Calculated properties

Within DFT (r2SCAN), Fe4Co3Ni (R-3m) is found to have a lattice parameter a of 4.015 angstrom and a lattice parameter c of 19.68 angstrom.
An Ir_Se center in beta-InSe (1 in 16) was studied in r2SCAN+D3(BJ), where its lattice parameter a equals 4.033 angstrom, its lattice parameter c equals 16.18 angstrom, its average distance from the dopant site to its 3 nearest neighbors equals 2.612 angstrom and its change in average atomic volume equals -4.416 %.
An Au_Zn center in MgAgZn2Se4 (I-42m) (1 in 8) was studied in DFT (r2SCAN), where its lattice parameter a equals 5.746 angstrom, its lattice parameter c equals 11.93 angstrom, its average distance from the dopant site to its 4 nearest neighbors equals 2.531 angstrom and its change in average atomic volume equals 0.905 %.
A Ga_Si center in YRe4Si2 (P42/mnm) (1 in 8) was studied in DFT (r2SCAN), where its lattice parameter a equals 7.347 angstrom, its lattice parameter c equals 4.159 angstrom, its average distance from the dopant site to its 6 nearest neighbors equals 2.563 angstrom and its change in average atomic volume equals 0.482 %.
Sc8Nb12Ge11As (Imm2) was studied in DFT (r2SCAN), where its lattice parameter a equals 10.82 angstrom, its unit-cell parameter b equals 13.65 angstrom and its lattice parameter c equals 7.782 angstrom.
A Sn_Mg center in MgZrRhZn (F-43m) (1 in 8) was studied in DFT (r2SCAN), where its lattice parameter a equals 6.464 angstrom, its average distance from the dopant site to its 8 nearest neighbors equals 2.835 angstrom and its change in average atomic volume equals 0.376 %.
Within DFT (r2SCAN), a Sn_In center (site 3 of 3) in Au5Ag6In3 (P3m1) (16.7% Sn) is found to have a lattice parameter a of 3.035 angstrom, a lattice parameter c of 32.87 angstrom, an average distance from the dopant site to its 12 nearest neighbors of 3.058 angstrom and a change in average atomic volume of 0.692 %.
Ba2S (P4/nmm) was studied in DFT (r2SCAN), where its lattice parameter a equals 4.554 angstrom and its lattice parameter c equals 12.81 angstrom.
Within DFT (r2SCAN), Sr substituting for Sc (site 1 of 2) in cubic Sc2O3 (Ia-3) (1 in 16) is found to have a lattice parameter a of 9.925 angstrom, an average distance from the dopant site to its 6 nearest neighbors of 2.406 angstrom and a change in average atomic volume of 2.735 %.
Within DFT (r2SCAN), NaAuO2 (Cmcm) is found to have a lattice parameter a of 3.548 angstrom, a unit-cell parameter b of 11.24 angstrom and a lattice parameter c of 5.885 angstrom.
A Pb_Al center (site 3 of 5) in InAl5Sb6 (Pm) (1 in 10) was studied in DFT (r2SCAN), where its lattice parameter a equals 7.725 angstrom, its unit-cell parameter b equals 4.445 angstrom, its lattice parameter c equals 10.90 angstrom, its average distance from the dopant site to its 4 nearest neighbors equals 2.949 angstrom and its change in average atomic volume equals 2.823 %.
Within r2SCAN+D3(BJ), VPt2SSe5 (Cm) is found to have a lattice parameter a of 13.08 angstrom, a unit-cell parameter b of 3.625 angstrom, a lattice parameter c of 8.153 angstrom, a mass density of 7.687 g/cc, a nearest-neighbor distance averaged over all atoms of 2.431 angstrom and a conventional-cell β of 104.1 degrees.
KB2BiO6 (P-1) was studied in hybrid DFT (HSE06), where its lattice parameter a equals 4.989 angstrom, its unit-cell parameter b equals 4.989 angstrom, its lattice parameter c equals 6.898 angstrom, its mass density equals 4.495 g/cc, its nearest-neighbor distance averaged over all atoms equals 1.584 angstrom and its average distance d_avg from Bi to the 6 nearest atoms equals 2.087 angstrom.
A Co_Ni center (site 2 of 2) in Pd5Ni3 (P4/mmm) (16.7% Co) was studied in DFT (r2SCAN), where its lattice parameter a equals 2.735 angstrom, its average distance from the dopant site to its 12 nearest neighbors equals 2.648 angstrom and its change in average atomic volume equals 0.377 %.
A Be_Ga center (site 3 of 4) in ordered In0.5Ga0.5P0.375As0.625 (P3m1) (1 in 12) was studied in DFT (r2SCAN), where its lattice parameter a equals 4.066 angstrom, its lattice parameter c equals 27.13 angstrom, its average distance from the dopant site to its 4 nearest neighbors equals 2.319 angstrom and its change in average atomic volume equals -1.258 %.
Within hybrid DFT (HSE06), a Cl_Br center (site 1 of 5) in CsHf2Br9 (P2/c) (2.78% Cl) is found to have a lattice parameter a of 10.61 angstrom, a unit-cell parameter b of 7.256 angstrom, a lattice parameter c of 13.53 angstrom, an average distance from the dopant site to its 2 nearest neighbors of 2.570 angstrom and a change in average atomic volume of -0.444 %.